DFT results

Task: estimate the r2SCAN+U result for MgV4O10 [Amm2] (at 300 K).
Answer: frequency at which the normalised accumulated lattice thermal conductivity reaches 50% 65 cm^-1 and frequency at which the normalised accumulated lattice thermal conductivity reaches 90% 434 cm^-1

Task: estimate the DFT-r2SCAN result for tetragonal MgZrNi2Bi2 [I-42d].
Answer: average electronic dielectric constant 24.70

Q: What does DFT-r2SCAN give for monoclinic NiHf2S4 [Cm] (remark: without LO-TO splitting)?
A: The ω_max(Γ) is 382 cm^-1.

Q: What does r2SCAN+SOC give for holes in KYHP3O10 [P-1] (remark: The holes are so heavy that they may hop rather than move in bands, which the calculation assumes)?
A: The peak relaxation-time-normalized power factor at 300 K is 4.6 ×10¹⁰ W/(m K² s), the peak relaxation-time-normalized power factor at 600 K is 4.7 ×10¹⁰ W/(m K² s) and the peak relaxation-time-normalized power factor at 900 K is 4.4 ×10¹⁰ W/(m K² s).